First-principles data

| crystal | symmetry | system | functional | remark | result | expt. |
|---|---|---|---|---|---|---|
| ThOI2 | Cm, monoclinic | - | rVV10 | - | theoretical band gap 1.44 eV | - |
| CdMg2S2O | Cm, monoclinic | - | HSE06 | doubtful: it includes the strain energy of another functional's geometry | energy of mixing from CdMg2O3 and CdMg2S3 in the P3m1 structure 68.75 meV/atom | - |
| ordered Zn0.75Cd0.25Te | Amm2, orthorhombic | - | HSE06 | doubtful: it includes the strain energy of another functional's geometry | energy of mixing from ZnTe and CdTe in the P42/mnm structure 10.66 meV/atom | - |
| CoPdNi4 | Cmmm, orthorhombic | (001)-plane biaxial strain: +2.25%, cell clamped out of plane | r2SCAN | - | lowest optical phonon at the zone centre (negative if imaginary) 134.2 cm⁻¹ | - |
| ordered Cd0.5Hg0.5S | C2, monoclinic | - | HSE06+D3(BJ) | doubtful: it includes the strain energy of another functional's geometry | energy of mixing from HgS and CdS in the P3221 structure 18.65 meV/atom | - |
| BaMg2SeS2 | Immm | -3% uniaxial strain along [001] | PET-OMat-S+D3(BJ) (machine-learned potential) | - | energy relative to the unstrained cell 6.154 meV/atom; uniaxial stress, positive in tension -2.826 GPa | - |
| two-layer pseudowollastonite (monocalcium silicate) | - | biaxial ε∥ = +2%, (001) plane | r2SCAN | - | longest distance from O to its first shell of neighbours 1.673 Å; strain normal to the (001) plane -1.686 % | - |
| VIrRh | P63/mmc, hexagonal | - | HSE06 | without LO-TO splitting | highest zone-center phonon frequency 287 cm⁻¹ | - |
| MgCu2SiS4 | Pmn21 | -3.6% biaxial strain in the (010) plane, other dimensions held | r2SCAN | - | mean distance to the nearest neighbour 2.172 Å; shortest distance from S to its first shell of neighbours 2.106 Å; longest distance from S to its first shell of neighbours 2.400 Å | - |
| HfZrNbN3 | P63mc, hexagonal | - | LDA | - | formation energy -1.95 eV per atom | - |
| NiAgTe | P4/nmm, tetragonal | lattice parameters set to NiCuTe values | PBEsol | - | resistivity times mean free path, ρλ (along c) 14.64 10⁻¹⁶ Ω m² | - |
| TaAuAl | I4mm, tetragonal | - | PBEsol | - | volume 16.3 Å³ per atom | - |
| Li4Sr3Sn2N6 | C2/m, monoclinic | - | PBEsol | - | mean electron effective mass 0.23 electron masses | - |
| Ca3SnPb2Se6 | C2/m, monoclinic | - | rev-vdW-DF2 | - | hole mass (harmonic mean over directions) 0.083 m_e; energy of mixing from CaPbSe2 and CaSnSe2 in the P4/mmm structure 0.474 meV/atom | - |
| In3Al3P2Sb4 | P3m1, trigonal | - | B1WC | - | theoretical band gap 0.38 eV | - |
| Pd5Ag3 | Cmmm, orthorhombic | +0.8% axial strain in the [010] direction | r2SCAN | - | lowest optical phonon at the zone centre (negative if imaginary) 86.92 cm⁻¹ | - |
| 2H-tungsten(IV) selenide | - | -2% axial strain in the [0001] direction | r2SCAN+D3(BJ) | - | lattice constant a 3.303 Å; lattice constant c 12.81 Å; density 9.377 g/cm³; mean distance to the nearest neighbour 2.529 Å; shortest distance from W to its first shell of neighbours 2.529 Å; longest distance from W to its first shell of neighbours 2.529 Å | unstrained WSe2 (2H, P63/mmc): a = 3.286 Å; unstrained WSe2 (hexagonal, P63/mmc): density = 9 g/cm³ |
| In2Ga2AlSb5 | I-4m2 | - | PBEsol | - | formation energy -0.09 eV per atom | - |
| La2Ni2ON3 | Fmmm | - | r2SCAN | - | density of states within about 0.4 eV of the Fermi level 0.679 states/eV per atom; highest zone-centre vibration of the computed cell 672.3 cm⁻¹ | - |
| ordered Ba0.5Sr0.25Ca0.25Te | Cmmm, orthorhombic | - | PBEsol+D3(BJ)-ATM | doubtful | mean electron effective mass 0.33 electron masses | - |
| aluminium diboride | P6/mmm, hexagonal | -0.5% axial strain in the [0001] direction | OFR2 | - | volume 8.5 Å³ per atom | - |
| CaLaNi | Cmcm, orthorhombic | - | r2SCAN+rVV10 | - | density of states within about 0.2 eV of the Fermi level 0.827 states/eV per atom | - |
| HfNb4 | C2/m, monoclinic | - | PBEsol | - | volume 18.2 Å³ per atom | - |
| HfZr2N | C2, monoclinic | -0.5% axial strain in the [100] direction | r2SCAN | - | theoretical band gap 0.00 eV | - |